Calculated properties

compound; space group; system; method; remark; result
unpassivated (010) face of β-Ga₂O₃; -; ordered monolayer of the amine C6H7N (R-NH2 → RNH2*, R = phenyl), 1.46 molecules per square nanometre, with 1 in the computational cell; rev-vdW-DF2; "not checked against measurements; the uncoated surface has a lower, rebuilt form"; "reaction energy per molecule (from the uncoated surface and the gas, negative if favourable) -1.91 eV; reaction energy per area (from the uncoated surface and the gas, negative if favourable) -2.8 eV/nm²"
gaseous Al(C5Me5)Me; -; name: methyl(pentamethylcyclopentadienyl)aluminium; G0W0@ωB97X-D3(BJ)//ωB97X-D3(BJ); not checked against measurements; "binding energy of occupied level 19 (counted from the highest, with levels of like energy grouped) 20.1 eV; binding energy of occupied level 20 (counted from the highest, with levels of like energy grouped) 21.2 eV; binding energy of occupied level 21 (counted from the highest, with levels of like energy grouped) 22.8 eV; binding energy of occupied level 22 (counted from the highest, with levels of like energy grouped) 23.0 eV; binding energy of occupied level 23 (counted from the highest, with levels of like energy grouped) 24.4 eV; binding energy of occupied level 24 (counted from the highest, with levels of like energy grouped) 27.2 eV"
bare zinc-blende ZnS(110); -; etch step NF3(g) → F (on 1 Zn) + NF2 (on 1 S) (NF3 breaking its N-F bond), 1.22 nm² cell; r2SCAN+rVV10; not checked against measurements; "adsorption energy before reaction (negative if bound) -0.29 eV; reaction energy (from the separated reactants to the product) -0.32 eV"
GaEt3 adsorbed on chlorinated rutile TiO2(110), with 2.6 terminal Cl and 2.6 bridging Cl per nm²; -; coverage 0.87 per nm², intact; r2SCAN+rVV10; at best metastable, as a reacted form is lower in r2SCAN+rVV10; "net Bader charge on the adsorbate 0.14 e; vacuum level shift on adsorption -0.33 eV"
monoclinic ZrO2; P21/c; N on O's site next to Ta on Zr's site, charge +1, spin 1/2, on the O site with 3 Zr at a mean 2.09 Å, about C1 symmetry, nucleus: O with 1 Ta at 1.93 Å and 2 Zr at 2.17 to 2.24 Å, 2.67 Å from the atom with the most spin; DD-PBE0 on HSE06 geometries; this charge is never the stable one; "isotropic ¹⁷O hyperfine coupling a -14.5 MHz; axial ¹⁷O hyperfine coupling b (A∥ = a + 2b) -10.1 MHz; quadrupole coupling eQVzz/h of ¹⁷O -1.50 MHz; net spin on the atom (in its Voronoi cell) 0.060 electrons"
sinoite (disilicon dinitride oxide); -; F–P complex (F_O–P_Si), charge +1, spin 1/2, about C1 symmetry, nucleus: O with 2 Si at 1.61 to 1.63 Å, 2.98 Å from the atom with the most spin; HSE06; -; "isotropic ¹⁷O hyperfine coupling a -4.59 MHz; axial ¹⁷O hyperfine coupling b (A∥ = a + 2b) -2.63 MHz; quadrupole coupling eQVzz/h of ¹⁷O -5.21 MHz; field-gradient asymmetry η 0.08; net spin on the atom (in its Voronoi cell) 0.028 electrons; net s spin on the atom (in its PAW sphere) 0.001 electrons"
bare Mo(110) slab; -; C atom (bonded to H and 2 C, and to 3 Mo of the surface) of intact adsorbed Pt(MeCp)Me3, adsorption density 0.89 nm⁻²; r2SCAN on r2SCAN+rVV10 geometries; partly dissociated, with a bond stretched by over 18%; Bader charge of C (ground state) -0.37 e
ordered Ge₀.₂₅Si₀.₇₅; P4̄m2; Si-site Ce (Ce_Si), ordered alloy, Wyckoff 2g, site coordination 2 Si + 2 Ge, d_avg = 2.38 Å; HSE06; this method missed its lab check; "highest stable charge 1 e; lowest stable charge -1 e"
diffusion of the pair of substitutional Ru and a vacancy on Al sites along the Σ3 (112)[11̄0] symmetric tilt grain boundary in CsCl-type RhAl; -; -; r2SCAN; "not checked against measurements; the defect's lowest form includes an antisite, and might come apart; a path might leave an antisite behind; not relaxed in its magnetic state; a lower path may exist"; "migration barrier in the easiest direction minus the bulk's -0.37 eV; migration barrier in the easiest direction minus the bulk's, plus the segregation energy -1.35 eV"
HNMe2 adsorbed on fluorinated hexagonal La2O3(0001), with 15.0 F per nm²; -; intact molecule, surface coverage 0.83 nm^-2; ωB97M-V//r2SCAN+rVV10; "not checked against measurements; one of several forms of this termination; the surface is metastable, as it has a lower form"; adsorption energy (negative if bound) -1.16 eV
hydroxylated (0001) slab of wurtzite ZnO (bridging OH: 5.6 nm⁻²); -; "surface Zn atom (bonded to 4 O; 1.3 Å below the adsorbate-free surface's top heavy atom; Zn-O 1.96 to 2.02 Å; one of 2 alike) beside the adsorbed product of the step O-H* + O-GaMe2* → (O)2GaMe* + CH4 (earlier: GaMe3 binds at O-H and loses Me as CH4), adsorption density 0.92 nm⁻²"; r2SCAN ΔSCF on r2SCAN+rVV10 geometries; "its lab check passed, but had no case like this; the slab has an unscreened polarization field; the slab's own field lowers the top's lines by roughly 0.2 eV against the substrate's; the product may have lower forms"; "core-level Zn 2p3/2 binding-energy shift (relative to the substrate's own line) -0.13 eV; initial-state part of the Zn 2p3/2 shift (relative to the substrate's own line) -0.29 eV"
the aqueous cleavage of the Si-N bond of Si(OH)F2-NHSiH3 (a cluster model of silicon nitride) by HF2⁻ with NH4⁺; -; 3 further explicit waters, etchant at 1 mol/L, its parts already together, associative path; ωB97M-V/SMD//B3LYP-D4; "this method missed its lab check; the change with temperature is unreliable; ωB97M-V's Si-N barriers are far below those from measured etch rates"; "Gibbs energy barrier at 80 °C (largest rise from the reactants or any minimum reached first) 37.5 kJ/mol; log10 of the Eyring rate per bond in s⁻¹ (80 °C, 1 mol/L of preassociated etchant) 7.3"